r²SCAN+rVV10 predicts that pyridine adsorbed on bare tetragonal SrTiO3(001), TiO2-ended (coverage 0.83 per nm², intact) (remark: the real surface's reconstruction is left out) has a Bader charge on the adsorbate (net, positive for electron loss) of 0.08 e and a ΔE_vac on adsorption of -1.15 eV.
rev-vdW-DF2 gives Si₃H₈ on CoSi(100) (Co/Si termination) precovered by N,N′-diisopropylacetamidinate at 1.3 per nm² (1.56 nm² cell, iPr-amd: N,N'-diisopropylacetamidinate) (remark: an adsorbate has partly split; an adsorbed state may be short-lived; it may split as it lands) a Bader charge on the adsorbate (net) of -0.19 e, a change in work function due to adsorption of 0.14 eV and a maximum harmonic vibrational wavenumber of the adsorbate of 2171 cm^-1.
rev-vdW-DF2 predicts that CH₃ adsorbed on the Al-terminated Al₃Ta(110) surface pre-covered by 7.2 Br nm⁻² (1.4 nm² surface supercell) (remark: the surface itself rearranges; the layer rearranges into a lower form than its reference; may include a further rebuilding of the surface) has a Bader charge on the adsorbate (net) of -0.68 e, a change in work function due to adsorption of 0.04 eV and a maximum harmonic vibrational wavenumber of the adsorbate of 3047 cm^-1.
rev-vdW-DF2 predicts that Al(N(CH3)2) adsorbed on Al/Rh-terminated RhAl(110) precovered with 4.0 Cl per nm² (1.01 nm² surface supercell) has a Bader charge on the adsorbate (net) of 1.29 e, a change in work function due to adsorption of -0.29 eV and a maximum harmonic vibrational wavenumber of the adsorbate of 3028 cm^-1.
rev-vdW-DF2 predicts that N₂ adsorbed on the Ru(0001) surface with 2.5 preadsorbed acetylacetonate ligands per nm² (1.59 nm² cell, acac: acetylacetonate) has a Bader charge on the adsorbate (net) of -0.31 e, a change in work function due to adsorption of 0.17 eV and a maximum harmonic vibrational wavenumber of the adsorbate of 2066 cm^-1.
r²SCAN+rVV10 gives MeOH adsorbed on AlN(0001), with three F for every four top Al atoms (coverage 1.00 per nm², intact) (remark: the slab has an unscreened polarization field; a bond of the surface opens) a Bader charge on the adsorbate (net, positive for electron loss) of 0.01 e and a ΔE_vac on adsorption of -0.18 eV.
rev-vdW-DF2 predicts that MoHCp(CO)3 adsorbed on Mo(110) precovered with 11.4 H per nm² (1.75 nm² cell) (remark: it may split as it lands) has a Bader charge on the adsorbate (net) of -2.86 e, a change in work function due to adsorption of -0.55 eV and a maximum harmonic vibrational wavenumber of the adsorbate of 3163 cm^-1.
rev-vdW-DF2 predicts that AlCpCl adsorbed on Al-terminated Ni2Al3(10-11) has a Bader charge on the adsorbate (net) of -1.92 e, a ΔΦ (after minus before adsorption) at one adsorbate per 1.21 nm² of 0.09 eV and a maximum harmonic vibrational wavenumber of the adsorbate of 3078 cm^-1.
rev-vdW-DF2 predicts that adsorbed SiH₄ on the silicon-terminated (111) surface of C54-phase TiSi₂ already bearing 15.4 fluorine adatoms per square nanometer (1.36 nm² surface supercell) (remark: the surface itself rearranges; the layer rearranges into a lower form than its reference; the layer has a lower arrangement that the search missed; may include a further rebuilding of the surface) has a Bader charge on the adsorbate (net) of 0.03 e, a change in work function due to adsorption of -0.08 eV and a maximum harmonic vibrational wavenumber of the adsorbate of 2201 cm^-1.
r²SCAN+rVV10 gives adsorption of N₂O on bare hexagonal La₂O₃(0001) (undissociated, 0.83 molecules/nm²) a Bader charge on the adsorbate (net, positive for electron loss) of -0.02 e and a ΔE_vac on adsorption of -0.10 eV.
rev-vdW-DF2 predicts that CH₂CCHCC adspecies on the Al termination of NiAl(100) has a Bader charge on the adsorbate (net) of -3.57 e, a ΔΦ (after minus before adsorption) at one adsorbate per 1.0 nm² of -0.08 eV and a maximum harmonic vibrational wavenumber of the adsorbate of 3054 cm^-1.
rev-vdW-DF2 gives Al(C2H5)3 adsorbed on Al-terminated RuAl(100) precovered with 1.9 dmbd per nm² (1.61 nm² cell, dmbd: 2,3-dimethylbutadiene) a Bader charge on the adsorbate (net) of -0.41 e, a change in work function due to adsorption of -0.05 eV and a maximum harmonic vibrational wavenumber of the adsorbate of 3020 cm^-1.